ordered In0.6Al0.4N in R-3m, neutral indium-on-aluminum antisite defect, 70-atom cell, μi = μi(pure element)
functional: LDA
remark: doubtful: it includes the strain energy of another functional's geometry
formation energy E_f: 2.96 eV

perovskite ytterbium chromite, neutral oxygen interstitial, 40-atom cell, μi = μi(pure element)
functional: r²SCAN
remark: doubtful: it includes the strain energy of another functional's geometry
formation energy E_f: 2.88 eV

Cu2NiMn in P4/mmm, neutral hydrogen at an interstitial site, 32-atom cell, μi = μi(pure element)
functional: PBEsol
formation energy E_f: 0.03 eV

PtKRbTe2 in Imm2, neutral vacancy on the platinum sublattice, 40-atom cell, μi = μi(pure element)
functional: PET-OMat-S (machine-learned potential)
formation energy E_f: 1.59 eV

LiZnCl3, neutral Li vacancy in a sheet, 40-atom cell, from the pure elements
functional: SevenNet-0 (machine-learned potential)
formation energy E_f: 3.56 eV

AlGa5Sb6 in Pm, neutral gallium-on-antimony antisite defect (site 2 of 6), 24-atom cell, μi = μi(pure element)
functional: SevenNet-0 (machine-learned potential)
formation energy E_f: 0.76 eV

Zn3PdPt2Zr3 in P31m, neutral nitrogen at an interstitial site, 27-atom cell, μi = μi(pure element)
functional: HSE06
remark: doubtful: it includes the strain energy of another functional's geometry
formation energy E_f: -0.42 eV

PbPt5Si in P4/mmm, neutral vacancy on the platinum sublattice (11-fold site), 28-atom cell, μi = μi(pure element)
functional: PBEsol
formation energy E_f: 1.20 eV

EuRbS2O8 in C2/c, neutral vacancy on the sulfur sublattice, 48-atom cell, μi = μi(pure element)
functional: HSE06
remark: doubtful: it includes the strain energy of another functional's geometry
formation energy E_f: 10.72 eV

ZrHfCN in P4mm, neutral zirconium-on-hafnium antisite defect (next to 1 C and 5 N), 48-atom cell, μi = μi(pure element)
functional: HSE06
remark: doubtful: it includes the strain energy of another functional's geometry
formation energy E_f: -0.13 eV

GaAlP2 in P3m1, neutral Al vacancy, 36-atom cell, from the pure elements
functional: PBEsol+D3
remark: doubtful: it includes the strain energy of another functional's geometry
formation energy E_f: 5.06 eV

aluminum niobate in C2/c, neutral niobium-on-aluminum antisite defect, 24-atom cell, μi = μi(pure element)
functional: r2SCAN+D3(BJ)
formation energy E_f: 2.94 eV

GaBNP in P3m1, neutral Ga interstitial, 36-atom cell, from the pure elements
functional: PBEsol
formation energy E_f: 6.91 eV

AgPdZrMg in F-43m, neutral vacancy on the magnesium sublattice, 32-atom cell, μi = μi(pure element)
functional: HSE06
remark: doubtful: it includes the strain energy of another functional's geometry
formation energy E_f: 2.45 eV

ordered PtS0.8Se1.2 in P-3m1, neutral platinum interstitial, 60-atom cell, μi = μi(pure element)
functional: optB88-vdW
remark: doubtful: it includes the strain energy of another functional's geometry
formation energy E_f: 1.55 eV

AlCu2Ni6Ca3 in C2/m, neutral vacancy on the calcium sublattice (16-fold site), 36-atom cell, μi = μi(pure element)
functional: PET-MAD-S 1.6 (machine-learned potential)
formation energy E_f: 2.32 eV

AuPdLa2Mg4 in Amm2, neutral nitrogen at an interstitial site, 32-atom cell, μi = μi(pure element)
functional: PBEsol
formation energy E_f: -1.43 eV

MgIn2Bi in P4/mmm, neutral Bi vacancy, 32-atom cell, from the pure elements
functional: r2SCAN+D4+SOC
remark: doubtful: it includes the strain energy of another functional's geometry
formation energy E_f: 0.93 eV

Nb3CN2 in P-6m2, neutral vacancy on the niobium sublattice (site 3 of 3), 48-atom cell, μi = μi(pure element)
functional: r²SCAN
formation energy E_f: 4.10 eV

AlPt2Y in R-3m, neutral aluminum-on-platinum antisite defect, 32-atom cell, μi = μi(pure element)
functional: r2SCAN+SOC
remark: doubtful: it includes the strain energy of another functional's geometry
formation energy E_f: 0.99 eV

MoTiZr2C4 in C2/m, neutral zirconium-on-titanium antisite defect, 32-atom cell, μi = μi(pure element)
functional: PET-OMat-S (machine-learned potential)
formation energy E_f: 0.14 eV

Ca3Mg4 in P63/m, neutral Ca vacancy, 28-atom cell, Mg-rich
functional: HSE06
remark: doubtful: it includes the strain energy of another functional's geometry
formation energy E_f: 0.74 eV

C15 ZrFe2 in Fd-3m, neutral Fe vacancy, 24-atom cell, Fe-rich
functional: MACE-MPA-0 (machine-learned potential)
formation energy E_f: 2.54 eV

ordered In0.125Ga0.75Al0.125N in F-43m, neutral indium interstitial, 32-atom cell, μi = μi(pure element)
functional: SevenNet-0+D3(BJ) (machine-learned potential)
formation energy E_f: 7.58 eV